{"compound": "interstitial molecular O2 in amorphous indium zinc oxide (In:Zn = 5:1)", "system": "next to a void, where at charge 0 it settles as molecular O2 in the triplet state, both O atoms lacking bonds to metal cations", "method": "HSE06 (relaxed in HSE06)", "remark": "a learned potential made the glass; not checked against measurements, and a related check on crystals missed; one site in one model; includes a lasting rearrangement of the glass", "Ec − ε(0/−1) [eV]": 0.47, "Ec − ε(−1/−2) [eV]": 0.45}
{"compound": "N-doped amorphous In-Ga-O (one N_O, In:Ga = 3:1)", "system": "at an O position whose bonds measured 1.81 and 1.99 Å to Ga and 2.10 Å to In before the defect was introduced", "method": "DD-PBE0", "remark": "a learned potential made the glass; not checked against measurements, and a related check on crystals missed; a single hole may be bound too weakly; one site in one model; includes a lasting rearrangement of the glass", "Ec − ε(0/−1) [eV]": 1.05, "ε(0/−1) − Ev [eV]": 1.97}
{"compound": "interstitial molecular O2 in amorphous indium zinc oxide (In:Zn = 1:3)", "system": "at a site beside a void where it rests at charge 0 as a triplet O2 molecule, with O bonded to Zn at 2.23 Å, and O bonded to In at 2.48 Å", "method": "r²SCAN", "remark": "a learned potential made the glass; not checked against measurements, and a related check on crystals missed; one site in one model; in a larger cell the conduction band may take its electrons", "Ec − ε(0/−2) [eV]": 0.39, "Ec − ε(−1/−2) [eV]": -0.09}
{"compound": "interstitial O in non-crystalline Ga2O3", "system": "site optimized at q = 0 to a peroxide unit, with Ga neighbors 1.88 and 2.15 Å from one O and 1.98 and 2.08 Å from the other", "method": "r²SCAN", "remark": "a learned potential made the glass; not checked against measurements, and a related check on crystals missed; the RPA puts such levels lower in energy; one site in one model", "Ec − ε(0/−2) [eV]": 1.48}
{"compound": "hydrogen interstitial (H_i) in amorphous Ga-Zn oxide with Ga:Zn = 5:1", "system": "174-atom cell, configuration 2", "method": "HISS", "remark": "a learned potential made the glass; not checked against measurements", "depth of the (+1/-1) level below the conduction band edge with each charge state at its most stable site and only the hydride counted at -1 [eV]": 0.20, "+1/-1 transition level depth below the conduction band edge, from the global-minimum site of each charge state [eV]": 0.36}
{"compound": "interstitial O in a non-crystalline In-Ga-Zn mixed oxide (In:Ga:Zn = 3:2:1 by moles of metal)", "system": "at a site where it rests at charge 0 as a peroxide ion, with O bonded to Ga at 1.94 Å, Ga at 2.00 Å, and O bonded to Zn at 1.97 Å, Zn at 2.35 Å", "method": "HSE06 (relaxed in HSE06)", "remark": "a learned potential made the glass; not checked against measurements, and a related check on crystals missed; the RPA puts such levels lower in energy; one site in one model", "Ec − ε(0/−2) [eV]": 0.88}
{"compound": "interstitial O in non-crystalline InGaZnO4", "system": "peroxo site, q = 0 geometry: d(O–Ga) = 1.91 and 2.08 Å, d(O′–Zn) = 2.00 Å, d(O′–In) = 2.17 Å", "method": "HSE06 (relaxed in HSE06)", "remark": "a learned potential made the glass; not checked against measurements, and a related check on crystals missed; one site in one model; includes a lasting rearrangement of the glass; a lower form of another sort isn't counted", "Ec − ε(−1/−2) [eV]": 1.62, "ε(−1/−2) − Ev [eV]": 0.82}
{"compound": "interstitial O in a non-crystalline In-Ga-Zn mixed oxide (In:Ga:Zn = 3:1:1 by moles of metal)", "system": "at the position where it settles into a peroxide moiety at charge 0, one O threefold coordinated by In at 2.26, 2.29 and 2.31 Å, the other twofold at 2.27 and 2.28 Å", "method": "DD-PBE0", "remark": "a learned potential made the glass; not checked against measurements, and a related check on crystals missed; a single hole may be bound too weakly; one site in one model", "Ec − ε(0/−1) [eV]": 0.31, "Ec − ε(−1/−2) [eV]": 0.71, "ε(0/−1) − Ev [eV]": 2.48, "ε(−1/−2) − Ev [eV]": 2.07}